| formula | theory | remark | log₁₀(doping limit/cm⁻³) |
|---|---|---|---|
| beryllium-doped BAs with a dopant concentration of 10^17 cm⁻³, grown at 900 °C and anion share 0.5 | VASP (PBEsol with hybrid band edges) | in holes, at the solubility limit | 19.22 |
| CdTe co-doped with 10^17.5 cm⁻³ P and 10^16.3 cm⁻³ In and grown at 900 °C with an anion share of 0.3 | VASP (PBEsol with hybrid band edges) | in holes, at the solubility limit | 18.05 |
| ZnTe, doped with 10^19.23 cm⁻³ P, grown at 1000 °C with anion share 0.23 | HSE (33% exact exchange) defect energies in mass action | in holes, at the solubility limit | 19.63 |
| cadmium-doped GaSe with a dopant concentration of 10^17.4 cm⁻³, grown at 750 °C and anion share 1 | HSE06 defect energies in mass action | in holes, at the solubility limit | 15.64 |
| zinc-doped GaAs with a dopant concentration of 10^17.4 cm⁻³, grown at 520 °C and anion share 0.5 | VASP (PBEsol) | in holes, at the solubility limit | 20.31 |
| lithium-doped SnS with a dopant concentration of 10^17.5 cm⁻³, grown at 450 °C and anion share 1 | Our DFT code (r2SCAN) | in holes, at the solubility limit | 20.45 |
| WS2, doped with 10^20.3 cm⁻³ Ta, grown at 1100 °C with anion share 0.87 | Our DFT code (r2SCAN) | in holes, at the solubility limit | 20.82 |
| Mg-doped (10^16.2 cm⁻³) GaAs alloyed with 10% GaP and grown at 800 °C with an anion share of 0.5 | VASP (PBEsol with hybrid band edges) | in holes, at the solubility limit | 18.47 |
| arsenic-doped ZnTe with a dopant concentration of 10^17.4 cm⁻³, grown at 920 °C and anion share 0.38 | VASP (PBEsol with hybrid band edges) | in holes, at the solubility limit | 19.26 |
| crystal of silicon grown at 1050 °C with boron impurities at a density of 10^18.9 cm⁻³ | HSE with exchange set by host (25% Si, 33% Ge) | in holes, at the solubility limit | 19.38 |
| CuGaS2:Be (N_Be = 10^19.3 cm⁻³, T_growth = 925 °C, anion share = 1, Cu share = 1) | HSE (33% exact exchange) defect energies with mass action | in holes, at the solubility limit | 19.88 |
| beryllium-doped GaSb with a dopant concentration of 10^18.4 cm⁻³, grown at 450 °C and anion share 0.55 | HSE (33% exact exchange) defect energies in mass action | in holes, at the solubility limit | 19.46 |